DFT (r2SCAN) gives Pt₄SrB (P6/mmm) a cell parameter a of 5.553 Å and a cell parameter along the c axis of 7.516 Å. DFT (r2SCAN) gives P on the As site in Co₄AsSb₃ (Pmm2) (1 in 4) a cell parameter a of 3.756 Å, a b of 5.135 Å, a cell parameter along the c axis of 6.505 Å, a mean dopant–neighbour distance over the 6 closest atoms of 2.312 Å and a ΔV_atom/V_atom of -0.633 %. r²SCAN+D3(BJ) gives Cd on the Sb site in paraelectric antimony sulphoiodide (Pnma) (1 in 8) a cell parameter a of 8.681 Å, a b of 4.008 Å, a cell parameter along the c axis of 10.42 Å, a mean dopant–neighbour distance over the 3 closest atoms of 2.676 Å and a ΔV_atom/V_atom of 0.032 %. DFT (r2SCAN) predicts that TiRuSi (Pnma) has a cell parameter a of 6.126 Å, a b of 3.978 Å and a cell parameter along the c axis of 7.120 Å.